First-principles data

We ran PBEsol on Nb on the Ta site (Nb<sub>Ta</sub>) in cubic K<sub>2</sub>TaRuO<sub>6</sub> in Fm-3m (substituted fraction x = 1/4) (remark: not the ground state; doubtful) and found that its substitution energy is 0.42 eV. We ran optB88-vdW on As on the Sb site (As<sub>Sb</sub>) in A15 V<sub>3</sub>Sb (substituted fraction x = 1/8) (remark: doubtful: it includes the strain energy of another functional's geometry) and found that its substitution energy is -1.10 eV.